First-principles data

Q: What does ωB97M-V//ωB97X-D3(BJ) give for the gas-phase dissociation MoO(OH)⁺ → Mo(OH) + O⁺ (remark: not checked against measurements)?
A: The dissociation energy at 0 K is 12.43 eV.

Q: What does HSE06 on r2SCAN+rVV10 geometries give for Ruddlesden-Popper Sr4Ti3O10 ((001) film clamped to the lattice of SrVO3, space group Cmce) (remark: not checked against measurements)?
A: The calculated band gap is 3.58 eV.

Task: estimate the ωB97M-V//ωB97X-D3(BJ) result for the gas-phase ion-pair formation e⁻ + ZrCpCl2 → ZrCpCl⁺ + Cl⁻ + e⁻ (remark: not checked against measurements).
Answer: thermochemical threshold at 0 K 7.80 eV

Task: estimate the r2SCAN+rVV10 result for monoclinic HfO₂ (P21/c) alloyed with Ti at 6.25% of the metal sites (in-plane cell vectors of the polar phase's (111) plane scaled by +3% biaxial strain, own orientation of lowest energy, one special quasi-random Hf₃₀Ti₂O₆₄ cell) (remark: not checked against measurements).
Answer: mean static k value at fixed strain 20.0, static relative permittivity perpendicular to the film plane, strain held fixed, long axis inclined about 55° and twofold axis about 55° to the normal, the normal within the obtuse monoclinic angle 20.4, average high-frequency dielectric constant ε∞ 4.83, smallest principal static relative permittivity, strain-clamped 15.7, intermediate principal static dielectric constant (strain-clamped) 21.1 and largest principal static dielectric constant at fixed strain 23.2

Q: What does HSE06 on r2SCAN geometries give for substitutional Mn solute on the Al site at the (0001) growth fault (I1) in hexagonal AlN (P6₃mc) (net charge -1 e) (remark: not checked against measurements)?
A: The dopant segregation energy at the site closest to the fault plane, taken from the side of the polar fault with the lower dopant energy, negative values meaning segregation is favored is 0.125 eV and the minimum segregation energy over sites near the planar fault, for the side of the polar fault on which the defect has the lower energy, negative if bound to the fault is -0.024 eV.

Task: estimate the optB88-vdW//rev-vdW-DF2 result for Al(acac)(CH₃)₂(ads) on Ru(0001) (acac: acetylacetonate) (remark: the same calculation in rev-vdW-DF2 missed its lab check on binding energies; a pose with a barely broken bond is lower; some starts fell apart, so it may be short-lived).
Answer: harmonic Gibbs free energy of adsorption at 10 Pa and 200 °C -0.58 eV, harmonic Gibbs free energy of adsorption at 10 Pa and 300 °C -0.23 eV and harmonic Gibbs free energy of adsorption at 10 Pa and 400 °C 0.11 eV

Task: estimate the transition-state theory on r2SCAN+rVV10 result for the reaction Si-CH3 + HCl → Si-Cl + CH4 of one molecule with one Si-CH3 bond in porous OSG low-k dielectric (SiCOH) with Si:CH3 = 3:2 (represented by Si₂₇C₁₈O₄₅H₅₄) (at one 1.84 Å Si–C linkage selected for a low-energy final state, target Si bonded to 3 O and 1 C, leaving C to 3 H and 1 Si, with Si–C–X angles of 110°, 111° and 111°) (remark: not checked against measurements; the glass is a bond-switching model; no tunnelling or back reaction).
Answer: base-10 logarithm of the ZPE-inclusive rate prefactor in s⁻¹ at 900 °C 12.0

Q: What does LAK on r2SCAN geometries give for a Zn atom (neighbours O at 1.87, 1.91, 1.94 and 2.09 Å; nearest metal Zn at 3.07 Å; 3.91 Å from the defect) at interstitial H (charge 0; as H on metal; nearest metals Zn at 1.7 Å, Ga at 2.4 Å, In at 2.7 Å, Zn at 2.8 Å and Ga at 2.9 Å) in amorphous-phase InGaZnO₄ (remark: a learned potential made the glass; the structure isn't a minimum in HSE06; the isotropic part lacks core polarization; this form is never the stable one in HSE06)?
A: The ⁶⁷Zn isotropic hyperfine parameter A_iso is -4.3 MHz, the ⁶⁷Zn HFC tensor principal value of least magnitude is -1.2 MHz, the ⁶⁷Zn hyperfine tensor eigenvalue of second-largest magnitude is -4.7 MHz and the principal ⁶⁷Zn HFCC (largest in magnitude) is -7.1 MHz.